formula  case  theory  remark  lower end of the estimated range of log10 of the TiN(100) versus SiO$_2$ uptake-rate ratio at 150 °C  lower end of the estimated range of log10 of the TiN(100) versus SiO$_2$ uptake-rate ratio at 250 °C  lower end of the estimated range of log10 of the TiN(100) versus SiO$_2$ uptake-rate ratio at 350 °C  log10 of the TiN(100)/SiO$_2$ uptake rate ratio, upper limit, at 150 °C  log10 of the TiN(100)/SiO$_2$ uptake rate ratio, upper limit, at 250 °C  log10 of the TiN(100)/SiO$_2$ uptake rate ratio, upper limit, at 350 °C
TiN(100) (bare) versus OH-terminated a-SiO$_2$ at 4.1 per nm²  initial uptake of tricarbonyl(trimethylenemethane)ruthenium with no inhibitor, precursor at 10 Pa  transition-state theory on rev-vdW-DF2//r2SCAN+rVV10 (no better than guessing on published processes)  this method missed its lab check on sticking probabilities; first steps on ideal surfaces, not a film's selectivity; one patch of a glass that a learned potential made; the limits are for a further step that takes 1 s or no time; the reference surface relaxed to a lower form; the slab has a lower form; this approach missed its lab check on selectivity  2.6  -0.4  -2.2  7.3  7.9  8.5